First-principles data

| formula | space group | theory | bulk modulus [GPa] | expt. |
|---|---|---|---|---|
| rhombohedral Al$_2$Mg$_3$Se$_6$ | R3 | r²SCAN+rVV10 | 37 | - |
| monoclinic Hf$_3$NaS$_6$ | C2/m | r²SCAN+rVV10 | 37 | - |
| orthorhombic Bi$_6$Ca$_4$O$_{13}$ | Amm2 | r2SCAN | 64 | - |
| ScTiO | P4/nmm | r2SCAN | 149 | - |
| rhombohedral As$_3$Se$_2$ | R$\bar{3}$m | r²SCAN+rVV10 | 42 | - |
| orthorhombic BaCr$_2$O$_6$ | Cmcm | r²SCAN+U | 47 | - |
| Nd2Pt3P | Fmmm | r2SCAN | 128 | - |
| trigonal AuBi$_2$Ni | P$\bar{3}$m1 | r²SCAN+rVV10 | 95 | - |
| monoclinic Al$_2$CaO$_4$ | P2$_1$/m | PBEsol | 161 | - |
| tetragonal As$_4$Ta$_5$ | I4/m | r²SCAN+rVV10 | 141 | - |
| lime (CaO) | - | r2SCAN | 117 | bulk modulus = 112.5 GPa (rock salt, 298 K, adiabatic, from single-crystal elastic constants, ultrasonic pulse) |
| tetragonal CdMg$_{30}$O$_{32}$Zn | P4/mmm | r2SCAN | 167 | - |